Formula	Symmetry	Case	Theory	Result
NiCu5	C2/m, no. 12	(010)-oriented surface, 7.5 Å thick film	LDA	work function 4.76 eV
2H-niobium disulfide	P6_3/mmc, no. 194	-	rVV10	density of states within about 0.2 eV of the Fermi energy 0.961 states/eV per atom
ordered Zr0.25Ti0.75Si2	C222, no. 21	-	PBEsol	density of states within about 0.4 eV of the Fermi energy 0.355 states/eV per atom
Ba2N (dibarium nitride)	R-3m, no. 166	(11-20)-oriented surface, 7.9 Å thick film	r2SCAN	work function 1.84 eV